Task: estimate the r2SCAN+rVV10 result for Nb₃TaS₈ (#160).
Answer: calculated band gap 0.00 eV

Q: What does HLE16 give for a (010) slab of barium orthosilicate (#11) (14.2 Å film)?
A: The E_vac − E_VBM is 6.56 eV.

Q: What does r2SCAN give for Sn substituting for Bi in SrZnBiF (P4/nmm) (1 in 8)?
A: The lattice parameter along the a axis is 4.332 Å, the cell length c is 9.685 Å, the avg. dopant–NN distance (4 neighbors) is 2.703 Å and the ΔV/V (per-atom volumes) is -0.234 %.

Q: What does PET-MAD-S 1.6 (machine-learned potential) give for a neutral Ba vacancy (12-fold site) in MgSrBa₂ (#99) (32-atom cell, from the pure elements)?
A: The formation enthalpy is 0.75 eV.

Q: What does PET-OMat-S (machine-learned potential) give for La2Pd4InAl (P-3m1)?
A: The bulk modulus B0 is 80 GPa.

Task: estimate the PBEsol result for Al₄Ru₅Ti (#123).
Answer: lowest zone-centre optic mode frequency (negative when imaginary) 79.66 cm^-1

Q: What does PBEsol give for a sheet of InSbSe3?
A: The E_vac − E_VBM is 5.18 eV.

Task: estimate the HSE06 result for a neutral Sn vacancy in SnAu₂Mg₄ (#166) (28-atom cell, from the pure elements) (remark: doubtful: it includes the strain energy of another functional's geometry).
Answer: formation enthalpy 0.23 eV

Q: What does r2SCAN+rVV10 give for a neutral Te vacancy (next to 2 Ti and 1 Zr) in a sheet of Ti₃ZrTe₈ (36-atom cell)?
A: The calculated electronic gap between occupied and empty levels is 0.000 eV.

Q: What does EAM (force field) give for NiPtFe₂ (#139)?
A: The stiffness matrix element C44 is 88.77 GPa, the isotropic Poisson ratio (VRH) is 0.380, the longitudinal wave speed cL in a polycrystal is 4.260 km/s, the shear sound speed (polycrystalline) is 1.874 km/s and the Debye temperature from elastic wave velocities is 276.8 K.

Q: What does r2SCAN give for a (100) slab of Zn₂HgSSe₂ (#119) (8.0 Å film)?
A: The calculated min. direct gap is 1.356 eV.

Task: estimate the PBEsol0 result for BiSb₂Te₃ (#164) (remark: doubtful).
Answer: calculated max. energy gap near EF 0.322 eV and calculated electronic gap between occupied and empty levels 0.322 eV

Task: estimate the HSE06 result for a neutral Cu vacancy in Al₃Cu₂NiScY₂ (#38) (36-atom cell).
Answer: density of states N(E) averaged over approximately EF ± 0.4 eV 0.555 states/eV per atom

Task: estimate the GAM result for WMoBa₃O₉ (#161).
Answer: harmonic mean of the directional hole effective masses 5.762 m₀

Task: estimate the vdW-DF3-opt2 result for SnAg₈Sc₁₀Si (#139) (remark: doubtful: it includes the strain energy of another functional's geometry).
Answer: enthalpy of formation -0.37 eV/atom

Q: What does LDA give for YRhAl4Ge2 (R-3m) (remark: doubtful: it includes the strain energy of another functional's geometry)?
A: The enthalpy of formation is -0.62 eV/atom.